Calculated properties

Compound; System; Method; Remark; Thermodynamic threshold energy at 0 K [eV]
the gas-phase dissociative ionization e⁻ + Ge(CH2Ph)Cl3 → GeCl3 + CH2Ph⁺ + 2 e⁻; -; B2GP-PLYP-D3(BJ)//ωB97X-D3(BJ); not checked against measurements; 10.05
gas-phase dissociative electron attachment e⁻ + Hf(OtBu)3 → Hf(OtBu)2⁻ + OtBu; -; PBE0-D3(BJ)//ωB97X-D3(BJ); not checked against measurements; 4.71
gas-phase electron-impact dissociative ionization e + Mo(CO)2(NH3) → Mo(CO)(NH3)⁺ + CO + 2e; -; PBE0-D3(BJ)//ωB97X-D3(BJ); "not checked against measurements; a ground state's spin is unsure"; 7.45
the gas-phase dissociative ionization e⁻ + ZrCl4(py) → ZrCl3(py)⁺ + Cl + 2 e⁻; py: pyridine; PBE0-D3(BJ)//ωB97X-D3(BJ); not checked against measurements; 10.28
gas-phase dissociative ionization e⁻ + MeCH=NH → CH3CHN⁺ (rearranged) + H + 2 e⁻; parent molecule: ethanimine; CCSD(T)//ωB97X-D3(BJ); -; 10.27
gas-phase ion-pair formation e⁻ + MnCpF → MnCp⁺ + F⁻ + e⁻; -; B2GP-PLYP-D3(BJ)//ωB97X-D3(BJ); not checked against measurements; 8.82
gas-phase dissociative electron attachment e⁻ + Rh(acac)(C4H6) → Rh(C4H6)⁻ + acac; acac: acetylacetonato, ligand: butadiene; PBE0-D3(BJ)//ωB97X-D3(BJ); "not checked against measurements; a ground state's spin is unsure"; 3.88
ion-pair production in the gas phase (e + AuCl(CO) → CO⁺ + AuCl⁻ + e); -; B2GP-PLYP-D3(BJ)//ωB97X-D3(BJ); not checked against measurements; 14.32
gas-phase reaction e + Ta(OH) → Ta⁺ + OH + 2e; -; B2GP-PLYP-D3(BJ)//ωB97X-D3(BJ); "not checked against measurements; spin-contaminated; an atom's spin-orbit lowering may be too small"; 12.30
gas-phase ion-pair formation e⁻ + GaMe(OAc) → GaMe⁺ + OAc⁻ + e⁻; -; B2GP-PLYP-D3(BJ)//ωB97X-D3(BJ); not checked against measurements; 7.72
the gas-phase dissociative ionization e⁻ + RuEt → Ru⁺ + C2H5 + 2 e⁻; -; ωB97M-V//ωB97X-D3(BJ); "not checked against measurements; a species has a lower, rearranged form; an atom's spin-orbit lowering may be too small"; 9.03
gas-phase electron-impact dissociative ionization Si(CF3)Cl3 + e⁻ → CF3⁺ + SiCl3 + 2e⁻; -; PBE0-D3(BJ)//ωB97X-D3(BJ); not checked against measurements; 12.45
the gas-phase ion-pair formation e⁻ + SiCl2(OH2) → SiCl(OH2)⁺ + Cl⁻ + e⁻; -; ωB97M-V//ωB97X-D3(BJ); not checked against measurements; 7.06
the gas-phase dissociative electron attachment e⁻ + OAc → CO2⁻ + CH3; parent molecule: the neutral radical of the acetato ligand; PBE0-D3(BJ)//ωB97X-D3(BJ); not checked against measurements; 0.02
gas-phase DI channel e⁻ + SiCl(OH)3 → 2e⁻ + Si(OH)3⁺ + Cl; -; ωB97M-V//ωB97X-D3(BJ); not checked against measurements; 11.75
gas-phase DI channel e⁻ + IrF3(OH) → 2e⁻ + IrF2(OH)⁺ + F; -; ωB97M-V//ωB97X-D3(BJ); not checked against measurements; 13.57
gas-phase dissociative electron attachment e⁻ + Ti(iPr)(OMe)3 → Ti(iPr)(OMe)2⁻ + OCH3; -; B2GP-PLYP-D3(BJ)//ωB97X-D3(BJ); "not checked against measurements; a ground state's spin is unsure"; 4.51
the gas-phase dissociative electron attachment e⁻ + IrO2I → IrOI + O⁻; -; PBE0-D3(BJ)//ωB97X-D3(BJ); "not checked against measurements; includes a large, rough spin-orbit shift; a ground state's spin is unsure"; 3.73
gas-phase DI channel e⁻ + VO(NH2)3 → 2e⁻ + V(NH2)3⁺ + O; -; ωB97M-V//ωB97X-D3(BJ); "not checked against measurements; unsure, as CCSD(T) disagrees"; 12.94
gas-phase dissociative ionization e⁻ + cod → C8H11⁺ (SMILES [CH]1/C=C\CC/C=C\C1) + H + 2 e⁻; parent molecule: 1,5-cyclooctadiene; r2SCAN-D4//ωB97X-D3(BJ); -; 10.13
gas-phase dissociative ionization e⁻ + AlH(SMe) → Al(SMe) + H⁺ + 2 e⁻; -; ωB97M-V//ωB97X-D3(BJ); not checked against measurements; 15.10
gas-phase dissociative ionization e⁻ + SiMe3(dmp) → SiMe3⁺ + dmp + 2 e⁻; dmp: 3-dimethylaminopropyl; ωB97M-V//ωB97X-D3(BJ); not checked against measurements; 9.95
gas-phase dissociative ionization e⁻ + ZrCpBr → ZrCp + Br⁺ + 2 e⁻; -; ωB97M-V//ωB97X-D3(BJ); "not checked against measurements; a ground state's spin is unsure"; 16.64
the gas-phase ion-pair formation e⁻ + B(allyl)Me2 → B(allyl)Me⁺ + CH3⁻ + e⁻; -; CCSD(T)//ωB97X-D3(BJ); not checked against measurements; 10.40